First-principles data

tetragonal Ru2NiAl2 (I4mm, tetragonal)
functional: vdW-DF3-opt2
DOS within ~0.2 eV of EF: 1.091 states/eV per atom

α-YSF (P4/nmm, tetragonal)
functional: evGW0@r2SCAN
strong-absorption onset (α = 10 μm⁻¹): 4.776 eV
R(589 nm): 16.67 %
refractive index n (λ = 589 nm): 2.380
imaginary part of the refractive index at 589 nm: 0.000
refractive index n (λ = 193 nm): 3.073
imaginary part of the refractive index at 193 nm: 1.074

monoclinic Rb3KCu2Sb2 (Pm, monoclinic)
functional: GGA-PBEsol
remark: doubtful
directionally averaged hole effective mass (harmonic mean): 1.859 m_e

monoclinic H2V2O5 (C2/m, monoclinic), (001) in-plane biaxial strain of +1.2%
functional: PET-OMat-S (machine-learned potential)
average volume per atom: 10.3 Å³ per atom

tetragonal Zr4PtIn3 (P4/mmm, tetragonal)
functional: r2SCAN meta-GGA
theoretical density: 8.929 g/cm^3
mean nearest-neighbor separation: 3.040 Å
unit cell dimension a: 3.135 Å
lattice parameter c: 17.11 Å
Pt-site bond length averaged over the 12 nearest neighbours: 2.968 Å

orthorhombic LuAlTa2N4O2 (Fmm2, orthorhombic)
functional: LC-ωPBE
strong-absorption onset (α = 10 μm⁻¹): 6.404 eV
R(589 nm): 14.94 %
refractive index n (λ = 589 nm): 2.260
imaginary part of the refractive index at 589 nm: 0.000
refractive index n (λ = 193 nm): 2.875
imaginary part of the refractive index at 193 nm: 0.158

orthorhombic TaRh5 (Cmmm, orthorhombic), (010) in-plane biaxial strain of +1%
functional: GGA-PBEsol
average volume per atom: 14.2 Å³ per atom

CoGa2SSe3 (P1)
functional: HSE06 hybrid DFT
remark: not the ground state
directionally averaged hole effective mass (harmonic mean): 0.401 m_e
maximum atom-resolved spin moment: 2.570 μ_B

orthorhombic TaW3Se8 (Pmm2, orthorhombic)
functional: HSE06+D3(BJ)
theoretical electronic band gap: 0.00 eV

monoclinic AgAuGeO2 (C2/c, monoclinic)
functional: SevenNet-0 (machine-learned potential)
remark: doubtful: it relaxed to a cell whose proportions differ from the given one's by over 8%
average volume per atom: 16.6 Å³ per atom

LaTiAl2O6 (P4/mmm), on the lattice of LaYAl2O6
functional: PBEsol+DMFT
theoretical electronic band gap: 0.74 eV

cubic YbAg2 (Fd-3m, cubic)
functional: PET-OMat-S (machine-learned potential)
E_f: -0.21 eV/atom

cubic InFeIr2 (Fm-3m, cubic), using the MgFeIr2 cell parameters
functional: PET-OMat-S (machine-learned potential)
VRH shear modulus G: 65.57 GPa
aggregate Young's modulus Y (VRH): 180.4 GPa
elastic tensor component C11: 267.6 GPa
elastic tensor component C12: 228.1 GPa
elastic tensor component C44: 137.7 GPa
νH: 0.375

Pt5Cu (P-6m2)
functional: EAM (force field)
elastic tensor component C44: 41.09 GPa
νH: 0.388
longitudinal wave velocity of the polycrystalline aggregate: 3.894 km/s
vt (polycrystal): 1.664 km/s
Debye temperature derived from elastic moduli: 230.1 K

monoclinic TaNb5C3Te6 (Cm, monoclinic)
functional: BEEF-vdW
theoretical electronic band gap: 0.00 eV

trigonal MoTa3Co7Cu (P3m1, trigonal)
functional: PET-OMat-S (machine-learned potential)
average volume per atom: 12.6 Å³ per atom

tetragonal Ta2Si (I4/mmm, tetragonal)
functional: r2SCAN meta-GGA
theoretical density: 13.16 g/cm^3
mean nearest-neighbor separation: 2.775 Å
unit cell dimension a: 3.379 Å
lattice parameter c: 8.621 Å
Si-site bond length averaged over the 14 nearest neighbours: 2.965 Å
measured: Ta2Si (I4/mcm): density 13.54 g/cm³ (X-ray)

cubic FeIr3 (Pm-3m, cubic), using the UIr3 cell parameters
functional: HSE06 hybrid DFT
magnetic moment: 1.24 Bohr magnetons per atom

monoclinic K2NiPbO4 (P2/m, monoclinic)
functional: r2SCAN meta-GGA
K-site bond length averaged over the 6 nearest neighbours: 2.685 Å

triclinic TaVTi2Se8 (P-1, triclinic)
functional: r2SCAN+rVV10
theoretical density: 6.045 g/cm^3
mean nearest-neighbor separation: 2.546 Å
unit cell dimension a: 7.041 Å
b-axis length: 7.046 Å
lattice parameter c: 7.061 Å
Ti-site bond length averaged over the 6 nearest neighbours: 2.551 Å

tetragonal VFe2Ge (I4/mmm, tetragonal)
functional: PBEsol+DMFT
max. long-lived d moment (PM state): 0.566 μ_B
largest equal-time local magnetic moment of any d shell: 1.756 μ_B
quasiparticle mass renormalization: 1.879

orthorhombic Ti4RhCu (Cmmm, orthorhombic)
functional: GGA-PBEsol
average volume per atom: 14.9 Å³ per atom

cubic Zr3Ru (Pm-3n, cubic)
functional: MS2
DOS within ~0.2 eV of EF: 1.427 states/eV per atom

orthorhombic In3AlNP3 (Amm2, orthorhombic), using the Ga3AlNP3 cell parameters
functional: GFN1-xTB (tight binding)
νH: 0.386
longitudinal wave velocity of the polycrystalline aggregate: 4.282 km/s
vt (polycrystal): 1.843 km/s
Debye temperature derived from elastic moduli: 228.7 K

TiIrO4 (I41md)
functional: GGA-PBEsol
DOS within ~0.4 eV of EF: 0.428 states/eV per atom

stannite Cu2CdSnS4 (I-42m, tetragonal), uniaxially strained by +1% along [100]
functional: vdW-DF-cx
strain-induced change in total energy: 0.716 meV atom⁻¹
uniaxial stress (tension positive): 0.351 GPa

trigonal Mg6Co2Ag (P-3m1, trigonal)
functional: optB86b-vdW
magnetic moment: 0.13 Bohr magnetons per atom

trigonal Zr2TiSe3Te3 (P3m1, trigonal), 3 GPa
functional: rev-vdW-DF2
average volume per atom: 24.4 Å³ per atom

Co2Pt7 (P-31m)
functional: GGA-PBEsol
remark: doubtful
E_MCA (positive: easy axis, negative: easy plane): -0.242 meV atom⁻¹
magnetocrystalline anisotropy constant K (K > 0 for an easy axis): -2.734 MJ/m³

Zr6Pb2O (P-3m1)
functional: PET-MAD-S 1.6 (machine-learned potential)
average volume per atom: 20.5 Å³ per atom

monoclinic NiPd3Au3Al (C2/c, monoclinic)
functional: GGA-PBEsol
E_f: -0.30 eV/atom

monoclinic BeSnPSb (Cc, monoclinic)
functional: HSE06 hybrid DFT
Debye temperature derived from elastic moduli: 345.5 K